{"formula": "hcp Cd", "xc": "SevenNet-0 (machine-learned potential)", "elastic stiffness constant C44 [GPa]": 0.61, "Poisson's ratio (Hill)": 0.456, "isotropic aggregate V_P [km s⁻¹]": 2.337, "speed of sound (shear waves, polycrystal) [km s⁻¹]": 0.665, "Debye temperature derived from elastic moduli [K]": 79.49, "observed": "C44 19 GPa (hcp (Mg type), single crystal), Poisson's ratio 0.3 (isotropic), longitudinal speed of sound 2780 m/s (293 K), transverse speed of sound 1.5 km/s (293 K, isotropic solid), Debye temperature 164 K (calorimetric, from specific heat at moderately high temperatures)"}
{"formula": "CdZn4S4Se", "sg": "R3m", "xc": "Stillinger-Weber (force field)", "elastic stiffness constant C44 [GPa]": 30.47}